First-principles data

1. Ti2S2SeTe [P3m1]: DFT (PBE) electronic density of states near the Fermi level (within about 0.4 eV) 0.606 states/eV per atom
2. RuCo2NiSi8 [P2/m]: WC electronic density of states near the Fermi level (within about 0.4 eV) 0.361 states/eV per atom
3. Zr3Si [P42/n], in the Ta3Si lattice: r2SCAN+SOC electronic density of states near the Fermi level (within about 0.4 eV) 0.761 states/eV per atom
4. TaSiC2 [P3m1]: PBE+SOC electronic density of states near the Fermi level (within about 0.4 eV) 0.305 states/eV per atom
5. In2B4N5As [P3m1]: rSCAN (remark: doubtful: the k-mesh, or the interpolation on it, may be too coarse) electronic density of states near the Fermi level (within about 0.4 eV) 0.188 states/eV per atom
6. chromium(II,III) oxide [Fd-3m], pressure: 8 GPa: r2SCAN+rVV10 electronic density of states near the Fermi level (within about 0.4 eV) 0.327 states/eV per atom, electron spin polarization in an energy window around EF -100 %, max. atomic spin moment ms 3.360 μB
7. InHgO [Pmmm], pressure: 15 GPa: DFT (PBEsol) electronic density of states near the Fermi level (within about 0.4 eV) 0.351 states/eV per atom
8. Pt2GeSi [P21/c], in the Ni2GeSi lattice: r2SCAN meta-GGA electronic density of states near the Fermi level (within about 0.4 eV) 0.207 states/eV per atom
9. ZrMo3S8 [Pmm2], +2.4% biaxial strain in the (010) plane: DFT-LDA (remark: doubtful: the average over energy may be far from the value at the Fermi level itself, and can even change the other way) electronic density of states near the Fermi level (within about 0.4 eV) 0.319 states/eV per atom
10. bilayer strontium ruthenate [I4/mmm], -0.75% isotropic strain within the (100) plane: DFT (PBE) electronic density of states near the Fermi level (within about 0.4 eV) 0.397 states/eV per atom, electron spin polarization in an energy window around EF -26.09 %, max. atomic spin moment ms 1.353 μB, strain energy 1.704 meV/atom, half-trace of the in-plane stress tensor (compression negative) -2.461 GPa
11. Hf2TiNbN4 [Cmmm]: DFT (PBE) electronic density of states near the Fermi level (within about 0.4 eV) 0.412 states/eV per atom, energy per atom referenced to the P2/m atomic arrangement 5.229 meV/atom
12. HfZr2TiSi8 [Cm], +4.5% shear deformation between [001] and [010]: DFT-LDA electronic density of states near the Fermi level (within about 0.4 eV) 0.272 states/eV per atom
13. CoPdSi [P-62m], non-spin-polarized: DFT (PBEsol) electronic density of states near the Fermi level (within about 0.4 eV) 0.863 states/eV per atom, total energy with respect to the ferromagnetically initialised solution 4.06 meV per Co atom
14. W3NbSe3Te5 [Pm]: PBE+D3(BJ) electronic density of states near the Fermi level (within about 0.4 eV) 0.319 states/eV per atom
15. Ti4PdNi3Si4 [Pm]: r2SCAN meta-GGA electronic density of states near the Fermi level (within about 0.4 eV) 0.461 states/eV per atom
16. Ti2NbN3 [C2/m], +1.2% shear deformation between [010] and [100]: r2SCAN meta-GGA electronic density of states near the Fermi level (within about 0.4 eV) 0.407 states/eV per atom
17. CdZnO2 [P4mm], in the CdSnO2 lattice: optB86b-vdW (remark: doubtful) electronic density of states near the Fermi level (within about 0.4 eV) 0.138 states/eV per atom
18. HfV3O8 [Immm]: r2SCAN meta-GGA electronic density of states near the Fermi level (within about 0.4 eV) 0.336 states/eV per atom, electron spin polarization in an energy window around EF 99.90 %, max. atomic spin moment ms 0.952 μB
19. MnFe2Ni9 [Cmmm], pressure: 9 GPa: DFT (PBEsol) electronic density of states near the Fermi level (within about 0.4 eV) 0.831 states/eV per atom, electron spin polarization in an energy window around EF -29.14 %, max. atomic spin moment ms 3.142 μB
20. TiPd4Te6Se4 [P3m1]: DFT-LDA electronic density of states near the Fermi level (within about 0.4 eV) 0.508 states/eV per atom
21. Ru2Si5 [P4/mmm], in the Fe2Si5 lattice: DFT (PBE) electronic density of states near the Fermi level (within about 0.4 eV) 0.260 states/eV per atom
22. TiHfCN [Cm], -0.75% [010] uniaxial strain: DFT (PBEsol) electronic density of states near the Fermi level (within about 0.4 eV) 0.280 states/eV per atom, strain energy 0.943 meV/atom, uniaxial stress (+ tensile, − compressive) -3.598 GPa
23. Ti5V3Si8 [Cmmm]: DFT (PBEsol) electronic density of states near the Fermi level (within about 0.4 eV) 0.679 states/eV per atom
24. NbW3S3Se5 [Pm], +3.6% biaxial strain in the (001) plane, other dimensions held: PBE+D3(BJ) electronic density of states near the Fermi level (within about 0.4 eV) 0.237 states/eV per atom, strain energy 35.02 meV/atom, half-trace of the in-plane stress tensor (compression negative) 7.659 GPa